| formula | symmetry | case | theory | surface energy per unit area [J/m2] |
|---|---|---|---|---|
| GeSBrCl | Pna21 | (011) surface | r²SCAN | 0.0 |
| Zr6Pd16In7 | Fm-3m | (111) surface | r²SCAN | 1.3 |
| (310) Fe₂PN₃ surface | Cmc2₁ | - | r²SCAN | 1.4 |
| (101) PbCs surface | I4₁/acd | - | r2SCAN+rVV10 | 0.3 |